scandium-doped ZrO2 in the polar Pca2_1 phase, Sc on 6.25% of cation sites with compensating V_O on 1.56% of O sites, (001) film, -1% biaxial strain, Zr30Sc2O63 SQS cell, homogeneous polarization switching with polar and spacer layers interchanged by HSE06 on r²SCAN+rVV10 geometries => calculated energy band gap (at the transition state) 5.32 eV
wurtzite Al0.67Sc0.33N doped with 8.33% Gd on the cation sites, zero stress, one Al28Sc16Gd4N48 SQS supercell, best unconstrained minimum-energy path found for switching 48 f.u. by HSE06 on r²SCAN+rVV10 geometries (remark: 4f levels left out) => calculated energy band gap (at the transition state) 3.46 eV
polar orthorhombic (Pca21) ZrO2 with Ge on 12.5% of the cation sites, with the dopants clustered on neighbouring sites, stress-free, Zr28Ge4O64 cell by HSE06 on r²SCAN+rVV10 geometries (remark: not checked against measurements) => calculated energy band gap (counting any defect levels) 5.33 eV
monoclinic P21/c Hf0.5Zr0.5O2 co-doped with Sc (3.12%) and P (3.12%) on the cation sublattice, stress-free, Hf15Zr15ScPO64 SQS supercell, one configuration by DFT-PBEsol (remark: not checked against measurements) => calculated energy band gap (counting any defect levels) 3.74 eV
P21/c monoclinic phase of ZrO2 with Pb dopants at 9.38% of cation sites and charge-neutralizing O vacancies at 4.69% of sites, stress-free, Zr29Pb3O61 SQS supercell, one configuration by HSE06 on r²SCAN+rVV10 geometries (remark: not checked against measurements) => calculated energy band gap (counting any defect levels) 3.89 eV
scandium-doped Hf0.5Zr0.5O2 in the polar Pca2_1 phase, Sc on 6.25% of cation sites with compensating V_O on 1.56% of O sites, (001) layer under equibiaxial strain of +2%, one Hf15Zr15Sc2O63 special quasi-random cell, domain-wall-free polarization reversal through the tetragonal phase by HSE06 on r²SCAN+rVV10 geometries (remark: the tetragonal structure is distorted) => calculated energy band gap (at the transition state) 5.70 eV
wurtzite Ga0.75Sc0.25N doped with 2.08% Lu on the cation sites, zero stress, one Ga35Sc12LuN48 SQS supercell, best unconstrained minimum-energy path found for switching 48 f.u. by HSE06 on r²SCAN+rVV10 geometries => calculated energy band gap (at the transition state) 3.26 eV
wurtzite GaN doped with 50% Er on the cation sites, fully relaxed, one Ga24Er24N48 SQS, uniform switching through the layered hexagonal (P6_3/mmc) structure by HSE06 on r²SCAN+rVV10 geometries (remark: 4f levels left out) => calculated energy band gap (at the transition state) 2.14 eV
polar orthorhombic (Pca21) Hf0.5Zr0.5O2 with Ga on 12.5% of the cation sites and compensating vacancies on 3.12% of the O sites, (111) film at 0% biaxial strain, one quasi-random Hf14Zr14Ga4O62 cell by DFT-r2SCAN (remark: not checked against measurements; the polar phase is strongly distorted) => calculated energy band gap (counting any defect levels) 4.32 eV
P21/c monoclinic phase of HfO2 with La dopants at 12.5% of cation sites and charge-neutralizing O vacancies at 3.12% of sites, film constrained in plane to the (111) net of the polar phase, biaxially strained by +2%, own lowest-energy orientation, alloy modeled by one Hf28La4O62 SQS by DFT-r2SCAN (remark: not checked against measurements) => calculated energy band gap (counting any defect levels) 4.32 eV
HfO2, tetragonal, S.G. P42/nmc, 6.25% of cation sites occupied by Ce, film constrained in plane to the (111) net of the polar phase, biaxially strained by -3%, own lowest-energy orientation, alloy modeled by one Hf30Ce2O64 SQS by DFT-r2SCAN (remark: not checked against measurements; the tetragonal cell is distorted, and is tetragonal only on average) => calculated energy band gap (counting any defect levels) 2.41 eV
rutile-phase TiO2 doped substitutionally with 1 Al in place of Ti and interstitially with 1 H per 8 formula units, most energetically favorable configuration examined, (110) film epitaxially constrained to the IrO2 lattice, symmetry P1 by HSE06 on r²SCAN+rVV10 geometries (remark: not checked against measurements) => calculated energy band gap 3.81 eV
wurtzite AlN alloyed with Zn and Ti at 8.33% and 8.33% of the cation sites, respectively, (0001)-oriented film at -1% biaxial strain, single Al40Zn4Ti4N48 special quasirandom structure by HSE06 on r²SCAN+rVV10 geometries (remark: this method missed its lab check) => calculated energy band gap (counting any defect levels) 3.01 eV
wurtzite Al0.83Sc0.17N doped with 16.7% La on the cation sites, fully relaxed, one Al32Sc8La8N48 SQS, uniform switching through the layered hexagonal (P6_3/mmc) structure by HSE06 on r²SCAN+rVV10 geometries => calculated energy band gap (at the transition state) 2.37 eV
180-degree domain wall lying in (010) in ferroelectric Pca21 ZrO2, same tetragonal pattern in both domains, no polar-layer offset, +1.5% strain along a and 0% along b, both perpendicular to the polarization by HSE06 on r²SCAN+rVV10 geometries (remark: not checked against measurements) => calculated energy band gap (of a single domain, on the supercell's k-mesh) 5.50 eV, calculated energy band gap (with the walls, on the supercell's k-mesh) 5.45 eV, valence-band edge shift with respect to the single domain 0.09 eV, conduction-band edge shift relative to a single domain 0.04 eV
wurtzite AlN alloyed with Ga and Lu at 4.17% and 4.17% of the cation sites, respectively, stress-free, Al44Ga2Lu2N48 SQS supercell, one configuration by DFT (LDA) (remark: the same calculation in HSE06 missed its lab check) => calculated energy band gap (counting any defect levels) 4.13 eV
anatase TiO2 with 2 Ga for Ti and 2 interstitial Li in 8 formula units, lowest arrangement found, stress-free, space group P-1 by HSE06 on r²SCAN+rVV10 geometries (remark: not checked against measurements) => calculated energy band gap 3.62 eV
monoclinic P21/c ZrO2 co-doped with La (6.25%) and Ta (6.25%) on the cation sublattice, film constrained in plane to the (001) net of the polar phase, biaxially strained by +2%, own lowest-energy orientation, alloy modeled by one Zr28La2Ta2O64 SQS by DFT-r2SCAN (remark: not checked against measurements) => calculated energy band gap (counting any defect levels) 4.09 eV
monoclinic (P21/c) HfO2 with Ti on 6.25% of the cation sites, clamped to the polar phase's (001) plane at -1% biaxial strain, in its own lowest orientation, one quasi-random Hf30Ti2O64 cell by HSE06 on r²SCAN+rVV10 geometries (remark: not checked against measurements) => calculated energy band gap (counting any defect levels) 4.77 eV
wurtzite GaN doped with 16.7% Sc on the cation sites, (0001)-oriented film at +2% biaxial strain, single Ga40Sc8N48 special quasirandom structure by HSE06 on r²SCAN+rVV10 geometries (remark: this method missed its lab check) => calculated energy band gap (counting any defect levels) 3.24 eV
wurtzite GaN doped with 33.3% Lu on the cation sites, zero stress, one Ga32Lu16N48 SQS supercell, best unconstrained minimum-energy path found for switching 48 f.u. by HSE06 on r²SCAN+rVV10 geometries => calculated energy band gap (at the transition state) 2.84 eV
GaN with dual cation substitution by Zn (8.33%) and Ti (8.33%) in the layered-hexagonal (h-BN-type) phase, layers held planar, stress-free, Ga40Zn4Ti4N48 SQS supercell, one configuration by HSE06 on r²SCAN+rVV10 geometries (remark: this method missed its lab check) => calculated energy band gap (counting any defect levels) 2.75 eV
wurtzite ZnO doped with 58.3% Mg on the cation sites, stress-free, Mg28Zn20O48 SQS supercell, one configuration by HSE06 on r²SCAN+rVV10 geometries (remark: this method missed its lab check) => calculated energy band gap (counting any defect levels) 3.92 eV
undoped tetragonal HfO2 (P42/nmc) with charge-uncompensated vacancies on 1.56% of O sites, lattice-matched to the (001) plane of the polar phase at -2% biaxial strain, in its own lowest-energy orientation, Hf32O63 supercell by HSE06 on r²SCAN+rVV10 geometries (remark: not checked against measurements) => calculated energy band gap (counting any defect levels) 2.62 eV
wurtzite GaN with Zn on 6.25% of the cation sites and Mo on 2.08% of the cation sites, stress-free, one quasi-random Ga44Zn3MoN48 cell, lowest unconstrained path found for polarization reversal in 48 formula units by HSE06 on r²SCAN+rVV10 geometries => calculated energy band gap (at the transition state) 2.02 eV
wurtzite AlN alloyed with Ca and Si at 8.33% and 8.33% of the cation sites, respectively, (0001)-oriented film at +1% biaxial strain, single Al40Ca4Si4N48 special quasirandom structure by HSE06 on r²SCAN+rVV10 geometries (remark: this method missed its lab check) => calculated energy band gap (counting any defect levels) 4.30 eV
antipolar orthorhombic (Pbca) Hf0.5Zr0.5O2 with Ge on 6.25% of the cation sites, clamped to the polar phase's (001) plane at -2% biaxial strain, in its own lowest orientation, one quasi-random Hf15Zr15Ge2O64 cell by r²SCAN+rVV10 (remark: not checked against measurements) => calculated energy band gap (counting any defect levels) 4.04 eV
rutile-phase TiO2 doped substitutionally with 2 Y in place of Ti and interstitially with 2 Li per 8 formula units, lowest arrangement found, stress-free, space group Ima2 by HSE06 on r²SCAN+rVV10 geometries (remark: not checked against measurements) => calculated energy band gap 4.26 eV
Pca2₁ Hf0.5Zr0.5O2 with Y on 12.5% and Ta on 12.5% of the cation sites, zero stress, single Hf12Zr12Y4Ta4O64 SQS cell, homogeneous polarization switching with polar and spacer layers interchanged by HSE06 on r²SCAN+rVV10 geometries (remark: another path to the same state is lower) => calculated energy band gap (at the transition state) 5.72 eV
antipolar Pbca phase of Hf0.5Zr0.5O2 with 6.25% Si substitution on the cation sublattice, film constrained in plane to the (111) net of the polar phase, biaxially strained by -1%, own lowest-energy orientation, alloy modeled by one Hf15Zr15Si2O64 SQS by HSE06 on r²SCAN+rVV10 geometries (remark: not checked against measurements) => calculated energy band gap (counting any defect levels) 5.29 eV
4-layer stack of H-MoTe2 in AbA BcB CbC BaB stacking, stacking written from the bottom layer up, anion sites capitalized by HSE06 on r²SCAN+rVV10 geometries (remark: not checked against measurements) => calculated energy band gap 1.33 eV
2L α-In2Se3 (AcBbA/BcCaB, tetrahedral sides inward), under -1% biaxial strain, stacking listed bottom to top, anions in uppercase by optB86b-vdW (remark: not checked against measurements; a layer's own planes slip at some shifts, so it may keep its form only by symmetry) => calculated energy band gap 0.50 eV